Simulation summary

Task: estimate the rev-vdW-DF2//r2SCAN+rVV10 result for 1-hexene adsorbed on amorphous SiO₂ surface with an OH density of 4.1 nm⁻² (lateral cell area: 1.45 nm²) (remark: not checked against measurements; one patch of a glass that a learned potential made; the slab has a lower form).
Answer: ΔE_ads for the molecularly adsorbed state (negative = stable) -0.67 eV

Task: estimate the rev-vdW-DF2//r2SCAN+rVV10 result for MoF6 adsorbed on a full inhibitor layer of bis(dimethylamino)dimethylsilane (bound by SiMe2(NMe2)2 → SiC4H12N* + C2H6N*; 1.1 per nm²) on bare TiN(100) (1.78 nm² cell) (remark: not checked against measurements; its electronic state is in doubt).
Answer: ΔE_ads for the molecularly adsorbed state (negative = stable) -4.11 eV

Q: What does r2SCAN+rVV10 give for MoO2Cl2 adsorbed on a full inhibitor layer of aniline (bound by aniline → C6H6N* + ½ H2; 1.9 per nm²) on bare Ru(0001) surface (lateral cell area: 1.57 nm²) (remark: not checked against measurements)?
A: The ΔE_ads for the molecularly adsorbed state (negative = stable) is -3.25 eV.

Q: What does rev-vdW-DF2//r2SCAN+rVV10 give for RuO4 adsorbed on a full inhibitor layer of methanesulfonic acid (bound by MeSO3H + NH2* → CH3SO3* + NH3; 3.4 per nm²) on non-crystalline Si₃N₄ with 4.3 surface NH₂ and 4.3 surface NH per square nanometer (lateral cell area: 1.16 nm²) (remark: not checked against measurements; one patch of a glass that a learned potential made; the slab has a lower form)?
A: The ΔE_ads for the molecularly adsorbed state (negative = stable) is -0.43 eV.